BaCdSb2Sr (Cmc2_1) by r2SCAN meta-GGA -> orientationally averaged effective hole mass (harmonic average) 0.263 m0
Al2AsGaP2 (I-4m2) by r2SCAN+D3(BJ) -> calculated smallest direct gap 2.070 eV
TaTiW2 (Imm2), at the lattice parameters of TaW2Mo by HSE06 hybrid DFT -> calculated energy band gap 0.00 eV
Mg2SrS3 (P-3m1) by MACE-MPA-0 (machine-learned potential) -> ΔHf -1.60 eV/atom
Al2S2Se2Sr (Cccm) by r2SCAN+rVV10 -> calculated energy band gap 3.85 eV
AgCdNaS4Sn (I-4) by r2SCAN meta-GGA -> effective mass of electrons 0.22 m0
Al3Pd2Pt (P4/mmm) by DFT (PBEsol) -> lowest ω_opt(Γ) (< 0 if imaginary) 70.56 cm⁻¹
GaSbV6 (Pm-3) by SOGGA11 -> ΔHf -0.22 eV/atom
ordered WVS0.5Se3.5 (P3m1), at the lattice parameters of W2Mo2SSe7 by HSE06 hybrid DFT -> average DOS within approximately ±0.4 eV of the Fermi level 0.075 states/eV per atom, near-EF spin polarization 28.80 %, largest atomic spin magnetic moment 1.230 μB
ordered MgSnP1.5As0.5 (C2), under biaxial strain of +0.75% in the (001) plane by r2SCAN meta-GGA -> lowest ω_opt(Γ) (< 0 if imaginary) 83.63 cm⁻¹
MnAg2 (P4/nmm) by OFR2 (remark: not the ground state) -> ΔHf 0.15 eV/atom
monoclinic Ba2BiO6Ta by HSE06 hybrid DFT -> density 8.053 g/cc, ⟨dNN⟩ 2.167 Å, length of lattice vector a 10.44 Å, cell parameter along the b axis 6.039 Å, c-axis lattice parameter 6.093 Å, β angle of the conventional unit cell 125.2 °
AgCoLaSi2 (F222) by LDA (VWN) -> calculated energy band gap 0.00 eV
AuCaMgSi2 (I-4m2) by rev-vdW-DF2 (remark: without LO-TO splitting) -> highest Γ-point phonon frequency 448 cm⁻¹
Ba2MgOSr (P4/mmm) by SevenNet-0 (machine-learned potential) -> G_VRH 13.55 GPa, polycrystalline Young's modulus (Hill) 35.75 GPa, highest zone-center phonon frequency of the computed cell 201.0 cm⁻¹, polycrystalline Poisson's ratio ν (Hill average) 0.319, aggregate compressional wave velocity VP 3.592 km/s, aggregate shear-wave velocity VS 1.852 km/s
Al2Ba3MoO9 (P-3m1) by DFT (PBEsol) -> bulk modulus 155 GPa